First-principles data

Calculations on Ti4CO5 [P-1] with PBEsol+DMFT yield a largest lasting moment of a d shell in the paramagnet of 0.110 μB and a largest instantaneous moment of a d shell of 1.390 μB.
With PBEsol+DMFT, we obtain for monoclinic As4 Co1 Fe1 [No. 10] a largest lasting moment of a d shell in the paramagnet of 0.380 μB and a largest instantaneous moment of a d shell of 1.643 μB.
With PBEsol+DMFT, we obtain for tetragonal Al1 Hf1 In1 Ti1 [No. 139] a largest lasting moment of a d shell in the paramagnet of 0.290 μB, a largest instantaneous moment of a d shell of 1.637 μB and a mass enhancement of the quasiparticles of 1.191.
Calculations on Rb2FeSe2O6 [R-3m] with PBEsol+DMFT yield a largest lasting moment of a d shell in the paramagnet of 3.871 μB and a largest instantaneous moment of a d shell of 3.889 μB.
With PBEsol+DMFT, we obtain for Co11Cu3 [P-6m2] a largest lasting moment of a d shell in the paramagnet of 0.970 μB and a largest instantaneous moment of a d shell of 1.622 μB.
With PBEsol+DMFT, we obtain for a slab cut parallel to the (100) plane of Fe1 Ge2 Mn1 Y1 (about 8 Å thick, with Cu for the outermost Mn) a largest lasting moment of a d shell in the paramagnet of 1.689 μB, a largest instantaneous moment of a d shell of 2.521 μB and a mass enhancement of the quasiparticles of 2.679.
With PBEsol+DMFT, we obtain for Li substituting for Co in MnCo2Ge [Fm-3m] (1 in 16) a largest lasting moment of a d shell in the paramagnet of 3.375 μB and a largest instantaneous moment of a d shell of 3.554 μB.
Calculations on neutral H_i in tetragonal Ni1 Pt6 W1 [No. 123] (32-atom cell) with PBEsol+DMFT yield a largest lasting moment of a d shell in the paramagnet of 0.760 μB and a largest instantaneous moment of a d shell of 1.038 μB.
Calculations on monoclinic Hf2 S4 Te2 V1 [No. 12] with PBEsol+DMFT yield a largest lasting moment of a d shell in the paramagnet of 1.750 μB, a largest instantaneous moment of a d shell of 2.281 μB and a mass enhancement of the quasiparticles of 2.955.
With PBEsol+DMFT, we obtain for neutral v_Ni (site 3 of 4) in triclinic Co1 Fe4 Ni7 [No. 2] (24-atom cell) a largest lasting moment of a d shell in the paramagnet of 2.436 μB and a largest instantaneous moment of a d shell of 2.702 μB.
Calculations on LiSr2RuO6 [P21/c] with PBEsol+DMFT yield a largest lasting moment of a d shell in the paramagnet of 0.462 μB and a largest instantaneous moment of a d shell of 1.747 μB.
Calculations on Co_Hg in beta-mercury sulfide (1 in 16) with PBEsol+DMFT yield a largest lasting moment of a d shell in the paramagnet of 2.779 μB and a largest instantaneous moment of a d shell of 2.832 μB.
With PBEsol+DMFT, we obtain for tetragonal Co1 Cu1 Pt1 [No. 99] a largest lasting moment of a d shell in the paramagnet of 1.472 μB, a largest instantaneous moment of a d shell of 1.824 μB and a mass enhancement of the quasiparticles of 3.489.
With PBEsol+DMFT, we obtain for neutral Va_S (next to 2 Sn and 1 V) in monoclinic Pt1 S6 Sn1 V1 [No. 8] (27-atom cell) a largest lasting moment of a d shell in the paramagnet of 2.100 μB and a largest instantaneous moment of a d shell of 2.478 μB.
With PBEsol+DMFT, we obtain for FeCo10Ni [Pmm2] a largest lasting moment of a d shell in the paramagnet of 1.444 μB, a largest instantaneous moment of a d shell of 2.240 μB and a mass enhancement of the quasiparticles of 2.093.
With PBEsol+DMFT, we obtain for the (110) surface of cubic Co2 Si1 Zn1 [No. 225] (3.9 Å film) a largest lasting moment of a d shell in the paramagnet of 0.477 μB, a largest instantaneous moment of a d shell of 1.405 μB and a mass enhancement of the quasiparticles of 1.982.
With PBEsol+DMFT, we obtain for Zn_Al (site 3 of 5) in rhombohedral Al9 Mo2 Pt1 [No. 146] (1 in 36) a largest lasting moment of a d shell in the paramagnet of 0.220 μB and a largest instantaneous moment of a d shell of 1.773 μB.
With PBEsol+DMFT, we obtain for hcp nickel a largest lasting moment of a d shell in the paramagnet of 0.334 μB, a largest instantaneous moment of a d shell of 1.042 μB and a mass enhancement of the quasiparticles of 2.314.
Calculations on Cu substituting for Ga in chalcopyrite AgGaS2 [I-42d] (1 in 8) with PBEsol+DMFT yield a largest lasting moment of a d shell in the paramagnet of 0.009 μB and a largest instantaneous moment of a d shell of 0.232 μB.
Calculations on the (001) surface of monoclinic Rb2 Se5 V1 [No. 5] (14.8 Å film) with PBEsol+DMFT (remark: not the ground state) yield a largest lasting moment of a d shell in the paramagnet of 0.051 μB, a largest instantaneous moment of a d shell of 1.754 μB and a mass enhancement of the quasiparticles of 1.007.
Calculations on the (010) surface of monoclinic ferrous pyrophosphate (Fe2P2O7) [No. 14] (14.7 Å film) with PBEsol+DMFT yield a largest lasting moment of a d shell in the paramagnet of 3.894 μB and a largest instantaneous moment of a d shell of 3.908 μB.
Calculations on the (100) surface of orthogersdorffite (nickel arsenic sulfide) (5.6 Å film) with PBEsol+DMFT yield a largest lasting moment of a d shell in the paramagnet of 0.404 μB and a largest instantaneous moment of a d shell of 1.077 μB.
Calculations on monoclinic Cu1 Mn1 Se3 Sr1 [No. 11] with PBEsol+DMFT yield a largest lasting moment of a d shell in the paramagnet of 3.908 μB and a largest instantaneous moment of a d shell of 4.031 μB.
With PBEsol+DMFT, we obtain for rhombohedral Fe1 Nb8 S9 [No. 160] (far pair) a largest lasting moment of a d shell in the paramagnet of 2.535 μB and a largest instantaneous moment of a d shell of 2.730 μB.